Formula & System & Method & Remark & C 2p character of the added electron's orbital in the dissociated anion [%] & O 2p character of the added electron's orbital in the dissociated anion [%] & r_rms of the excess-electron orbital (fragmented anion) [Å] \\
\hline
gaseous 4-MeOC6H4NH2 & name: 4-methoxyaniline & ωB97M-V//ωB97X-D3(BJ) & the ion is at best metastable & 64 & 33 & 2.1 \\